Simulation summary

ZnInGaO4 [R3m], Gd on Zn's site, ordered model, charge +1 / PBEsol (remark: its small supercell probably lowers the symmetry) / distance from Gd to O (the 2 nearest O): 2.15 Å / stretching force constant between Gd and O (the 2 nearest O): 10.2 eV/Å² / distance from Gd to O (the 3rd to 4th nearest O): 2.16 Å / stretching force constant between Gd and O (the 3rd to 4th nearest O): 9.8 eV/Å² / distance from Gd to O (the 5th nearest O): 2.42 Å / stretching force constant between Gd and O (the 5th nearest O): 1.8 eV/Å²